Calculated properties

Task: estimate the HSE06 ΔSCF on r²SCAN+rVV10 geometries result for a surface Ti atom (bonded to 2 F and 4 O, and to O of the adsorbate; 1.5 Å below the adsorbate-free surface's top heavy atom) beside intact adsorbed EtOH on fluorinated anatase TiO2 (101) with 5.2 terminal F per nm² plus 5.2 bridging F per nm² (coverage 0.86 per nm²) (remark: its lab check passed, but had no case like this; its calibration, in a metal, may not carry over; less sure, as electrons probably drifted into a level that the hole pulls down; functionals disagree widely; less sure for a transition metal in a compound).
Answer: binding energy Eb of the titanium 2p3/2 level with respect to the vacuum level of the surface without adsorbates (calibrated to one measured line) 466.27 eV